rhombohedral CsTlZn2Cl8 in R-3 / r2SCAN+rVV10 / Cs 5p orbital occupancy per atom 6.0 / mean energy of the filled cesium 5p states measured from the valence band edge -6.01 eV / Tl 6s orbital occupancy per atom 1.0 / mean energy of the filled thallium 6s states measured from the valence band edge -6.63 eV / Tl 6p orbital occupancy per atom 1.3 / Zn 3d orbital occupancy per atom 10
rhombohedral MnHf3Se8 in R-3m / r2SCAN+rVV10 / avg. Bader vol. (Mn) 10.7 Å3 / avg. Bader vol. (Hf) 12.9 Å3 / avg. Bader vol. (Se) 31.1 Å3
orthorhombic LiTl2CuS2 in Ibam / r2SCAN+rVV10 / Tl 6s orbital occupancy per atom 1.8 / mean energy of the filled thallium 6s states measured from the valence band edge -5.25 eV / Tl 6p orbital occupancy per atom 1.1 / Cu 3d orbital occupancy per atom 9.7 / mean energy of the filled copper 3d states measured from the valence band edge -1.98 eV / S 3p orbital occupancy per atom 4.9
peretaite (CaSb4O4(SO4)2(OH)2·2H2O) / r2SCAN+rVV10 / compression modulus 47 GPa
orthorhombic Na2PdSeS in Cmc21 / r2SCAN+SOC / spin splitting of the valence band 6 meV / linear-in-k valence-band spin-splitting parameter 0.12 eV Å / spin-orbit-induced spin splitting in the conduction band 33 meV
orthorhombic Pr2Co2SiC in Immm / r2SCAN meta-GGA / Pr 5d partial density of states at the Fermi level per eV per Pr atom 0.39 / Co 3d partial density of states at the Fermi level per eV per Co atom 0.45 / Si 3p partial density of states at the Fermi level per eV per Si atom 0.22 / C 2p partial density of states at the Fermi level per eV per C atom 0.20
rhombohedral K7BaLu2B15O30 in R32 / r2SCAN meta-GGA / energy separation between the two highest valence bands 0.00 eV
monoclinic Na3Ni(AsO4)(CO3) in P21/m / r2SCAN+U / formation enthalpy -1.80 eV atom⁻¹